In2 Mg3 Se6 in R-3m by r²SCAN+rVV10 → density 4.77 g/cm³, energy above competing phases 14 meV/atom, cohesive energy 3.56 eV/atom
Ag2 Ru1 Sc8(110) in C2/m by r²SCAN → surface energy 1.19 J/m2
Al9 Nd2 Rh3 in Cmcm by GGA-PBEsol → formation energy -0.81 eV/atom
Pb1 Se1 Sn1 Te1 in R3m by HSE06+D3 → theoretical least direct gap 0.34 eV, theoretical band gap with spin-orbit coupling 0.12 eV, density 7.61 g/cm³, energy above competing phases 29 meV/atom
O4 S2 Sc4 Te1 in Amm2 by r²SCAN → magnetic moment 0.00 μB/atom
Cd1 Mg1 Te2 in R3m by r²SCAN+rVV10 → lattice thermal conductivity along a at 300 K by the Boltzmann equation in r2SCAN 6.07 W/(m K), lattice thermal conductivity along b at 300 K by the Boltzmann equation in r2SCAN 6.07 W/(m K), lattice thermal conductivity along c at 300 K by the Boltzmann equation in r2SCAN 5.27 W/(m K), free path beyond which half of the heat is carried at 300 K by the Boltzmann equation in r2SCAN 94.8 nm, mean lattice thermal conductivity with one isotope of each element at 300 K by the Boltzmann equation in r2SCAN 5.93 W/(m K), share of the heat-carrying phonons' scattering that is by four-phonon collisions at 300 K by the Boltzmann equation in r2SCAN 24.0 %
Bi1 In4 Se3 in I4/mmm by derived from Eliashberg theory (on r²SCAN's linear response, with PBEsol's spin-orbit correction) → depairing current density without defects 32.9 MA/cm²
NaPrPb in P63/mmc, (0001) surface by r²SCAN (remark: 4f levels left out) → ionization potential 3.08 eV